First-principles data

Task: estimate the DFT-PBEsol result for Sc-substituted Pbca Hf0.5Zr0.5O2 (antipolar orthorhombic), Sc/(all cations) = 6.25%, compensating O vacancy site fraction = 1.56% (epitaxial constraint: polar phase (111), biaxial strain -2%, orientation of lowest energy for this phase, 1 SQS, Hf15Zr15Sc2O63) (remark: not checked against measurements).
Answer: relative energy with respect to the ferroelectric Pca2_1 film -15.0 meV per formula unit

Q: What does rev-vdW-DF2//r²SCAN+rVV10 give for SiMe3Cl adsorbed on bare Si(100), with buckled dimers (p(2×2)) (coverage 0.85 per nm², reacted: split into SiC3H9 (on Si) and Cl (on Si), 1 Si-Cl bond opened) (remark: the same calculation in r2SCAN+rVV10 missed its lab check; other products may be lower)?
A: The energy of reactive adsorption from the gas phase, negative for exothermic adsorption is -2.18 eV.

Q: What does scalar-relativistic Hartree-Fock give for the B–Xe pair (neutral atoms, isolated) (most stable electronic state found, E = 0 for the dissociated atoms) (remark: not checked against measurements)?
A: The pair potential V(r) at r = 1 Å is 69.97 eV, the pair potential V(r) at r = 1.1 Å is 48.22 eV, the pair potential V(r) at r = 1.2 Å is 32.99 eV, the pair potential V(r) at r = 1.3 Å is 22.46 eV, the pair potential V(r) at r = 1.4 Å is 15.31 eV and the pair potential V(r) at r = 1.5 Å is 10.52 eV.

Task: estimate the DFT (LDA) result for the polar o-phase of ZrO2 (space group Pca2_1) doped with Ta at 12.5% of cation sites and charge-balanced by vacancies on 3.12% of cation sites (fully relaxed, one Zr27Ta4O64 SQS, uniform switching through the tetragonal P4_2/nmc structure) (remark: not checked against measurements).
Answer: transition-state energy for polarization switching, relative to the initial polar state 42.2 meV per formula unit, E_reversed − E_initial (dopants fixed in place) 8.4 meV per formula unit and ½ΔP on switching, c-axis component 58.4 μC cm⁻²

Task: estimate the r²SCAN-D4//ωB97X-D3(BJ) result for gaseous Si(OH)2 (name: dihydroxosilicon) (remark: not checked against measurements).
Answer: VIE 9.42 eV and adiabatic ionization energy 8.79 eV

Task: estimate the transition-state theory on optB88-vdW//r²SCAN+rVV10 result for the reaction C6H6N* + H2O → aniline + OH* at a full inhibitor layer of aniline (bound by aniline + OH* → C6H6N* + H2O; 3.6 per nm²) on wurtzite CoO(0001) with 5.7 bridging OH per nm² (a model of cobalt's native oxide) (1.40 nm² cell, gas at 10 Pa) (remark: r2SCAN+rVV10 missed its lab check on layers' densities and losses; includes a rearrangement of the surface; this method nearly closes the oxide's gap).
Answer: Arrhenius E_a of the reaction from the adsorbed state at 250 °C 0.15 eV and log10(k/s⁻¹) from the adsorbed state at 250 °C 11.6

Q: What does r²SCAN+rVV10 give for a free-standing rutile (P42/mnm) TiO2(101) slab with 6 cation layers ((2×1) cell, 2 HCl(ads)/50 Å² on each side) (remark: not checked against measurements)?
A: The average metal–OH bond length of surface μ_2-OH is 2.01 angstrom and the average Bader charge of surface OH bonded to 2 cations is -0.64 e.

Task: estimate the harmonic transition-state theory on RPBE//rev-vdW-DF2 result for the surface reaction C2H5_ads → C2H4_ads + H_ads on single-crystal Mo(111).
Answer: log10(k_f/s⁻¹) at 200 °C 9.0, log10(k_f/s⁻¹) at 300 °C 9.6, log10(k_f/s⁻¹) at 400 °C 10.1 and log10 of the reverse rate coefficient in s⁻¹ per surface site at 300 °C, for unit coverages of the reacting species 6.4